Simulation summary

r2SCAN+rVV10 run on Li2BaSiSe4 [I-42m, no. 121] finished: averaged Li self-IFC = 33 N/m, averaged Ba self-IFC = 73 N/m, averaged Si self-IFC = 255 N/m, averaged Se self-IFC = 113 N/m
r²SCAN run on alpha-ruthenium tetraphosphide [P21/c, no. 14] finished: averaged Ru self-IFC = 285 N/m, averaged P self-IFC = 259 N/m
r2SCAN+U+rVV10 run on Mn2PdO6 [C2/m] finished: averaged Mn self-IFC = 438 N/m, averaged Pd self-IFC = 635 N/m, averaged O self-IFC = 249 N/m
r²SCAN run on antiperovskite Mn3ZnN finished: averaged Mn self-IFC = 176 N/m, averaged Zn self-IFC = 82 N/m, averaged N self-IFC = 255 N/m
r²SCAN run on CaLa2ZrO6 [R3] finished: averaged Ca self-IFC = 167 N/m, averaged La self-IFC = 185 N/m, averaged Zr self-IFC = 359 N/m, averaged O self-IFC = 147 N/m
r²SCAN run on Lu2WO6 [P2/c, no. 13] finished: averaged Lu self-IFC = 232 N/m, averaged W self-IFC = 683 N/m, averaged O self-IFC = 233 N/m
r²SCAN run on Pt5ZnAs [P4/mmm, no. 123] finished: averaged Pt self-IFC = 165 N/m, averaged Zn self-IFC = 72 N/m, averaged As self-IFC = 165 N/m
r²SCAN run on Mg7Si2O8(OH)6 [P63, no. 173] finished: averaged Mg self-IFC = 183 N/m, averaged H self-IFC = 272 N/m, averaged Si self-IFC = 727 N/m, averaged O self-IFC = 333 N/m
r2SCAN+U run on SrWF6 [P-1, no. 2] finished: averaged Sr self-IFC = 108 N/m, averaged W self-IFC = 616 N/m, averaged F self-IFC = 131 N/m
r²SCAN run on dolomite-type SrMg(CO3)2 finished: averaged Sr self-IFC = 103 N/m, averaged Mg self-IFC = 163 N/m, averaged C self-IFC = 915 N/m, averaged O self-IFC = 402 N/m
r²SCAN run on AlNbO4 [C2/m] finished: averaged Al self-IFC = 283 N/m, averaged Nb self-IFC = 619 N/m, averaged O self-IFC = 267 N/m
r²SCAN run on Sc2O3 (scandium oxide) [R-3c, no. 167] finished: averaged Sc self-IFC = 257 N/m, averaged O self-IFC = 186 N/m
r²SCAN run on TaO2 (tantalum dioxide) [I41/a, no. 88] finished: averaged Ta self-IFC = 434 N/m, averaged O self-IFC = 222 N/m
r²SCAN run on Zn2(SeO3)F2 [Pnma, no. 62] finished: averaged Zn self-IFC = 146 N/m, averaged Se self-IFC = 545 N/m, averaged O self-IFC = 237 N/m, averaged F self-IFC = 96 N/m
r²SCAN run on Ba3ZnB5O10(PO4) (BZBP) [Pmn21, no. 31] finished: averaged Ba self-IFC = 96 N/m, averaged Zn self-IFC = 181 N/m, averaged B self-IFC = 595 N/m, averaged P self-IFC = 1011 N/m, averaged O self-IFC = 370 N/m
r2SCAN+U+rVV10 run on V2O3(OH)2 [C2/m, no. 12] finished: averaged V self-IFC = 374 N/m, averaged O self-IFC = 283 N/m, averaged H self-IFC = 195 N/m
r2SCAN+rVV10 run on Ba5CrN5 [C2/m, no. 12] finished: averaged Ba self-IFC = 89 N/m, averaged Cr self-IFC = 721 N/m, averaged N self-IFC = 171 N/m
r2SCAN+rVV10 run on MgCd2Se2S [Cmc21, no. 36] finished: averaged Mg self-IFC = 106 N/m, averaged Cd self-IFC = 92 N/m, averaged Se self-IFC = 118 N/m, averaged S self-IFC = 125 N/m
r²SCAN run on AgMg2F5 [Cmcm, no. 63] finished: averaged Ag self-IFC = 68 N/m, averaged Mg self-IFC = 189 N/m, averaged F self-IFC = 112 N/m
r2SCAN+rVV10 run on Ca5Te4S [Immm] finished: averaged Ca self-IFC = 68 N/m, averaged Te self-IFC = 82 N/m, averaged S self-IFC = 59 N/m
r²SCAN run on K2Cu3P4O12F4 [P21/c, no. 14] finished: averaged K self-IFC = 36 N/m, averaged Cu self-IFC = 188 N/m, averaged P self-IFC = 1020 N/m, averaged O self-IFC = 357 N/m, averaged F self-IFC = 219 N/m
r²SCAN run on NiScON [P4/mmm, no. 123] finished: averaged Ni self-IFC = 134 N/m, averaged Sc self-IFC = 246 N/m, averaged O self-IFC = 152 N/m, averaged N self-IFC = 217 N/m
r2SCAN+U run on BaMn2O(PO4)2 [C2, no. 5] finished: averaged Ba self-IFC = 81 N/m, averaged Mn self-IFC = 303 N/m, averaged P self-IFC = 978 N/m, averaged O self-IFC = 320 N/m
r2SCAN+rVV10 run on Ba2SrTe3 [P-3m1] finished: averaged Ba self-IFC = 62 N/m, averaged Sr self-IFC = 57 N/m, averaged Te self-IFC = 58 N/m
r²SCAN run on Zn2SnSiN4 [I-4, no. 82] finished: averaged Zn self-IFC = 154 N/m, averaged Sn self-IFC = 389 N/m, averaged Si self-IFC = 510 N/m, averaged N self-IFC = 310 N/m
r2SCAN+U run on Cu2FeAlO4 [P-3m1, no. 164] finished: averaged Cu self-IFC = 170 N/m, averaged Fe self-IFC = 264 N/m, averaged Al self-IFC = 279 N/m, averaged O self-IFC = 250 N/m
r2SCAN+rVV10 run on ordered Sr0.2Ca0.8Se [C2/m, no. 12] finished: averaged Sr self-IFC = 94 N/m, averaged Ca self-IFC = 77 N/m, averaged Se self-IFC = 84 N/m
r2SCAN+rVV10 run on Ca3MgTe4 [P4/mmm] finished: averaged Ca self-IFC = 70 N/m, averaged Mg self-IFC = 26 N/m, averaged Te self-IFC = 74 N/m
r²SCAN run on SrO2 (strontium peroxide) [C2/c, no. 15] finished: averaged Sr self-IFC = 132 N/m, averaged O self-IFC = 176 N/m
r²SCAN run on PbZrO3 (lead zirconate) [P21/c, no. 14] finished: averaged Pb self-IFC = 123 N/m, averaged Zr self-IFC = 314 N/m, averaged O self-IFC = 157 N/m
r²SCAN run on Ca6Co(CN2)2N3 [P21212, no. 18] finished: averaged Ca self-IFC = 119 N/m, averaged Co self-IFC = 222 N/m, averaged C self-IFC = 859 N/m, averaged N self-IFC = 337 N/m
r2SCAN+U run on BaCaFe4O7 [Cc, no. 9] finished: averaged Ba self-IFC = 77 N/m, averaged Ca self-IFC = 128 N/m, averaged Fe self-IFC = 251 N/m, averaged O self-IFC = 176 N/m